DFT results

The N$_\text{i}$ defect in Al$_8$Ge [I4/mmm] was studied in r2SCAN (remark: sensitive to the k-mesh), where its binding energy of a single interstitial N atom equals 1.11 eV.
Within HSE06, chalcopyrite CuBSe2 [I-42d] is found to have a calculated smallest valence-to-conduction band separation at the same k-point of 2.38 eV, a calculated band gap in the presence of spin-orbit coupling of 2.34 eV, a volumetric mass density of 5.68 g/cc and a ΔE vs. competing phases of -8 meV/atom.
Within r2SCAN, the (001) surface of Mn2Ru3Al6 [I4/mmm] is found to have a WF of 4.04 eV.
Within r2SCAN, Hf$_4$CN$_2$ [C2/c] is found to have a calculated energy gap of 0.00 eV.
The (010) surface of NbTe$_3$ [Cmcm] was studied in rev-vdW-DF2, where its WF equals 5.06 eV.
Mo$_2$Sm$_2$C$_3$ [C2/m] was studied in r²SCAN+rVV10, where its shear modulus of elasticity equals 72 GPa and its modulus of elasticity in tension equals 189 GPa.
Within r2SCAN, Al$_2$Ca$_3$Si$_2$ [Immm] is found to have a volumetric mass density of 2.24 g/cc, a ΔE vs. competing phases of 6 meV/atom, a cohesion energy of 3.76 eV atom⁻¹ and an electronic density of states at the Fermi level N(E$_F$) of 0.24 per eV per atom.
TiMnSe$_4$ [P2/m] was studied in optB88-vdW, where its ΔE$_f$ equals -0.82 eV atom⁻¹.
Within r²SCAN+rVV10, Lu$_2$Ba$_2$O$_5$ [Ima2] is found to have a calculated energy gap of 2.48 eV.
Within r²SCAN+U+rVV10, the (10-1) surface of CaMn(C3H2O4)2·4H2O [C2/c] is found to have an ionization potential of 5.33 eV.
Nb$_5$Mg$_2$O$_9$ [P4/mmm] was studied in r2SCAN, where its volumetric mass density equals 5.45 g/cc, its ΔE vs. competing phases equals 396 meV/atom, its cohesion energy equals 6.11 eV atom⁻¹ and its electronic density of states at the Fermi level N(E$_F$) equals 0.32 per eV per atom.
The (100) surface of Mg$_{15}$AgS$_{16}$ [I4/mmm] was studied in r2SCAN, where its surface energy equals 0.49 J m⁻².
Within PBEsol, MoSn$_8$Ba$_{15}$Te$_{24}$ [P1] is found to have a volumetric mass density of 5.62 g/cc, a ΔE vs. competing phases of 116 meV/atom and an electronic density of states at the Fermi level N(E$_F$) of 0.25 per eV per atom.
Cu$_{24}$P$_8$OSe$_{16}$S$_{15}$ [P1] was studied in r²SCANh, where its calculated energy gap equals 1.61 eV.
Within r2SCAN, NaGd2CuS4 [Cmcm] is found to have an atomic volume of 22.2 A^3/atom.
Within r2SCAN, Sc$_2$S [P6$_3$/mmc] (remark: the magnetic order is undecided) is found to have a maximum atomic magnetic moment μ$_{max}$ of 0.32 μ_B, a magnetisation μ$_{0M}$ of 0.27 T, a spin polarization ratio at the Fermi energy (absolute value) of 54 % and an E(lowest non-FM order) − E(FM) of 4 meV per magnetic atom.
The (10$\bar{1}$0) surface of Ni$_3$S$_8$ [R$\bar{3}$] was studied in r²SCAN+rVV10, where its surface energy equals 0.79 J m⁻².
Within r²SCAN+rVV10, GeAs$_4$Te$_7$ [P$\bar{3}$m1] is found to have a shear modulus of elasticity of 26 GPa and a modulus of elasticity in tension of 64 GPa.
The (114) surface of Be$_3$Rh$_4$Si [I4/mmm] was studied in r2SCAN, where its surface energy equals 2.46 J m⁻².
Ni$_7$MgBi$_{16}$O$_{48}$ [C2/m] was studied in r²SCAN+U (remark: the magnetic order is undecided), where its net magnetic moment μ equals 0.03 μB per atom.
AlRb$_6$Sb$_3$ [P2$_1$/m] was studied in HSE06, where its calculated smallest valence-to-conduction band separation at the same k-point equals 1.05 eV.
Ac3N2 [Fddd] was studied in r²SCAN+D4, where its volumetric mass density equals 9.34 g/cc, its ΔE vs. competing phases equals 56 meV/atom and its electronic density of states at the Fermi level N(E$_F$) equals 0.50 per eV per atom.
Within r²SCAN+rVV10, CdAg$_2$GeTe$_2$S$_2$ [C2] is found to have a volumetric mass density of 5.63 g/cc, a ΔE vs. competing phases of 37 meV/atom and a cohesion energy of 3.14 eV atom⁻¹.
GaVTiN [P$\bar{3}$m1] was studied in r2SCAN, where its volumetric mass density equals 6.21 g/cc, its ΔE vs. competing phases equals 37 meV/atom, its cohesion energy equals 5.34 eV atom⁻¹ and its electronic density of states at the Fermi level N(E$_F$) equals 0.45 per eV per atom.